Calculated properties

| Crystal | Space group | System | Method | Remark | Result |
|---|---|---|---|---|---|
| LiV₃O₆(TeO₃)₂ | P1̄ | - | r2SCAN shifted to the HSE06 gap | - | 589 nm refractive index along an indicatrix axis inclined at 22° to b 2.28; index of refraction at 44° to the a-axis for a wavelength of 589 nm 2.35; refractive index (589 nm, 29° from c) 2.55 |
| K2PdI4 | I4/mmm | - | hybrid DFT (HSE06) | - | computed electronic band gap 1.67 eV |
| Zr₂MoGe₂ | P4/mbm | - | DFT (r2SCAN) | - | second-order elastic constant C11 252 GPa; second-order elastic constant C12 156 GPa; second-order elastic constant C13 99.4 GPa; second-order elastic constant C33 251 GPa; second-order elastic constant C44 122 GPa; second-order elastic constant C66 101 GPa |
| Co₂Sn₃ | C2/c | - | DFT (r2SCAN) | - | second-order elastic constant C46 -6.0 GPa |
| NiAgAl₂ | P4/mmm | - | DFT (r2SCAN) | - | bare intraband plasma frequency ħω_p 7.23 eV; minimum unscreened plasma energy over polarizations 7.09 eV; energy of the lowest-lying plasmon 16.43 eV; plasmonic quality factor −ε_1/ε_2 at 633 nm 0.20; solar absorptance at zero transmittance 36 %; daylight transmittance of a 10 nm film 25 % |
| Nb₁₂WO₃₃ | C2 | - | DFT (r2SCAN) | - | occupation n_4d per Nb atom 2.5; occupied Nb 4d band centre relative to the VBM -3.65 eV; occupation n_5d per W atom 3.1; occupied W 5d band centre relative to the VBM -4.06 eV; occupation n_2p per O atom 4.8; occupied O 2p band centre relative to the VBM -2.36 eV |
| Y₅In | Cm | - | DFT (r2SCAN) | - | formation energy -0.18 eV atom⁻¹ |
| Zn(NH₃)₂Cl | C2/c | - | r2SCAN+rVV10 | - | avg. Bader vol. (Zn) 20.0 Å^3; avg. Bader vol. (N) 15.6 Å^3; avg. Bader vol. (H) 3.2 Å^3; avg. Bader vol. (Cl) 31.7 Å^3 |
| Ra2GdCu2CoO7 | Pmmm | - | r2SCAN+U shifted to the HSE06 gap | - | refractive index n along [100] at λ = 589 nm 3.15; refractive index for 589 nm light polarised parallel to the b-axis 3.52; refractive index along the c axis at 589 nm 2.55 |
| Mn₂CrS₆ | C2/m | - | r2SCAN+rVV10 | - | second-order elastic constant C11 52.0 GPa; second-order elastic constant C12 28.2 GPa; second-order elastic constant C13 45.9 GPa; second-order elastic constant C22 119 GPa; second-order elastic constant C23 30.2 GPa; second-order elastic constant C33 64.7 GPa |
| C₅H₅CdIN₆O | P2₁/c | - | r2SCAN+rVV10 | - | avg. Bader vol. (Cd) 16.3 Å^3; avg. Bader vol. (C) 9.1 Å^3; avg. Bader vol. (O) 18.8 Å^3; avg. Bader vol. (N) 13.5 Å^3; avg. Bader vol. (H) 4.3 Å^3; avg. Bader vol. (I) 54.3 Å^3 |
| BaAg₂InGa | Imm2 | - | DFT (r2SCAN) | - | occupation n_5p per Ba atom 6.0; occupied Ba 5p band center relative to the Fermi level -13.78 eV; occupation n_4d per Ag atom 9.8; occupied Ag 4d band center relative to the Fermi level -4.90 eV; occupation n_5s per In atom 1.3; occupied In 5s band center relative to the Fermi level -5.48 eV |
| OsSi₂ | C2/m | - | DFT (r2SCAN) | - | density of states at the Fermi level with spin-orbit coupling 0.08 per eV per atom; SOC-corrected cohesive energy 6.08 eV atom⁻¹ |
| LiMgIrCl6 | P-31c | - | DFT (r2SCAN) | - | formation energy -1.48 eV atom⁻¹ |
| NbRhB₃ | Cmcm | - | DFT (r2SCAN) | - | compression modulus 304 GPa |
| Hf₂V₃Ru | P6₃/mmc | 99Ru Mössbauer effect | DFT (r2SCAN) | - | Ru Mössbauer shift δ (w.r.t. Ru metal) 0.33 mm/s; eQV_zz(Ru) 0.90 mm/s; electric field gradient (EFG) V_zz at ruthenium nuclei 11.6 ×10²¹ V/m²; Ru quadrupolar asymmetry parameter η_Q 0.00 |
| V2Ni9Cu | P4/mmm | - | DFT (r2SCAN) | - | first-neighbor distance r(V–Ni) 2.40 angstrom; minimum Ni–Ni interatomic distance 2.46 angstrom; first-neighbor distance r(Ni–Cu) 2.48 angstrom |
| ZrTiNi₂Ge₄ | P4mm | - | DFT (r2SCAN) | metallic, and in good metals electrons carry most of the heat | bulk/shear modulus ratio 1.65; compressional wave velocity 5.67 km/s; transverse wave speed c_T 3.28 km/s; average elastic wave velocity v_m 3.64 km/s; Debye temp. 436 K; minimum lattice thermal conductivity κ_min 1.1 W/m·K |
| Mg₂Ga₇Al₂ | P1̄ | - | DFT (r2SCAN) | - | volume 19.1 Å^3/atom |
| Sc₄Mg₃Ag₂ | C2/m | - | DFT (r2SCAN) | - | free-carrier plasma frequency 2.22 eV; RMS Fermi velocity 2.46 ×10⁵ m/s; product of resistivity and mean free path 26.7 ×10⁻¹⁶ Ω m²; min. plasma freq. 1.73 eV; maximum Drude plasma frequency 2.51 eV; resistivity–mean free path product along the best axis 20.4 ×10⁻¹⁶ Ω m² |
| ZnMo₂O₄ | Fd3̄m | - | hybrid DFT (HSE06) | - | maximum absolute local magnetic moment on Mo (atomic-sphere integration) 1.65 μB |
| KNa₂NpI₆ | R3 | - | hybrid DFT (HSE06) | - | computed electronic band gap 3.60 eV |
| α-Ca₂P₂O₇ | - | - | DFT (r2SCAN) | - | computed smallest valence-to-conduction band separation at the same k-point 6.32 eV |
| ZnGa₃Al₃ | P6₃/m | - | DFT (r2SCAN) | - | absolute value of the nuclear quadrupole coupling constant of gallium 9.35 MHz; highest nuclear quadrupole resonance frequency of gallium 4.89 MHz; electric field gradient (EFG) V_zz at aluminum nuclei -0.43 ×10²¹ V/m²; Al quadrupolar asymmetry parameter η_Q 0.49; absolute value of the nuclear quadrupole coupling constant of aluminum 1.52 MHz; highest nuclear quadrupole resonance frequency of aluminum 0.436 MHz |
| BaFe(AsO₄)₂ | C2/m | - | r2SCAN+U | - | density ρ 4.60 g/cm3 |
| Ag₅Au₄Al | P1̄ | - | DFT (r2SCAN) | - | occupation n_4d per Ag atom 9.9; occupied Ag 4d band center relative to the Fermi level -4.83 eV; occupation n_5d per Au atom 9.7; occupied Au 5d band center relative to the Fermi level -4.61 eV; occupation n_3p per Al atom 2.6; occupied Al 3p band center relative to the Fermi level -3.96 eV |
| CH₃NH₃SnBr₃ | Pm | - | r2SCAN+rVV10 | - | formation energy -0.52 eV atom⁻¹ |
| Li₂TeBr₆ | P3̄1m | - | r2SCAN+rVV10 | - | formation energy -1.00 eV atom⁻¹ |
| SmBi | Fm3̄m | - | r2SCAN+rVV10 | - | avg. Bader vol. (Sm) 21.2 Å^3; avg. Bader vol. (Bi) 44.0 Å^3 |
| CsRe₃Se₄Br₂ | P2₁/c | - | r2SCAN+rVV10 | - | formation energy -0.83 eV atom⁻¹ |
| CdZnSeS | P3m1 | - | DFT (r2SCAN) | - | occupation n_3p per S atom 5.2; occupied S 3p band centre relative to the VBM -2.96 eV |
| cubic Laves phase SrRh₂ | - | - | DFT (r2SCAN) | - | compression modulus 118 GPa |